First-principles data

According to HSE06@PBE, Al2CaO6Zr (space group #123) has a theoretical bandgap of 3.68 eV.
At the r²SCAN level, S4SiSn (space group #5) (remark: doubtful: it includes the strain energy of another functional's geometry) shows a ΔHf of -0.49 eV atom⁻¹.
At the GGA-PBEsol level, BiLi2NbO6 (space group #148) shows a theoretical bandgap of 1.40 eV.
According to SevenNet-l3i5+D3(BJ) (machine-learned potential), AlGaP2 (space group #156) (at a pressure of 2 GPa) has an average volume per atom of 19.8 A^3/atom.
At the LDA level, PtW2 (space group #225) shows an average volume per atom of 17.8 A^3/atom.
According to GW (G₀W₀@LDA), BrClH2Sr2 (space group #99) (at a pressure of 4 GPa) has a theoretical bandgap of 5.60 eV.
According to PBE+D3(BJ), WMoS2Se2 (space group P-6m2) has a B0 of 61 GPa.
According to GGA-PBE, AuCuIn (space group #63) has a unit-cell edge length a of 3.263 Å, a b-axis lattice constant of 14.36 Å, a c-axis lattice parameter of 4.519 Å, a ρ of 11.77 g/cm³, a ⟨dNN⟩ of 2.764 Å and a minimum first-shell coordination distance d_min of Cu of 2.750 Å.
According to MACE-MPA-0 (machine-learned potential), Bi2GaO6Sc (space group #148) has a Voigt–Reuss–Hill shear modulus of 56.19 GPa, an isotropic Young's modulus in the Voigt–Reuss–Hill (VRH) scheme of 141.0 GPa, an elastic stiffness constant C11 of 210.3 GPa, an elastic stiffness constant C12 of 79.79 GPa, an elastic stiffness constant C13 of 31.57 GPa and an elastic stiffness constant C33 of 170.5 GPa.
At the GGA-PBE level, C2SiTa (space group #156) (ordered P3m1 structure with 12% unlike-atom pairs) shows an electronic DOS in a window of about ±0.4 eV centered on the Fermi energy of 0.225 states/eV per atom and a ΔE relative to the P3m1 ordered structure (25% unlike pairs) of -46.03 meV/atom.
According to PBE+U, BaFe2LaO5 (space group #51) has an average volume per atom of 14.2 A^3/atom.
According to GGA-PBEsol, PZT 50/50 (Pb2ZrTiO6) (space group #99) (+2.4% equibiaxial strain in (001)) has a unit-cell edge length a of 4.090 Å, a c-axis lattice parameter of 8.163 Å, a ρ of 7.899 g/cm³, a ⟨dNN⟩ of 2.087 Å, a minimum first-shell coordination distance d_min of O of 1.785 Å and a maximum distance from O to its first-shell neighbors of 2.078 Å.